DFT results

crystal & symmetry & theory & remark & average electron effective mass [m_0] \\
\hline
rhombohedral Ag$_2$MgHgF$_6$ & #148 & r²SCAN+SOC & - & 0.48 \\
MgSiAs2 & Pna21 & rMS-RPBEl & - & 0.40 \\
rhombohedral NaLi$_2$BiI$_6$ & #146 & DFT (PBEsol) & doubtful & 0.78 \\
Cs2Ca2SbBi & P4mm & HISS+SOC & - & 0.20 \\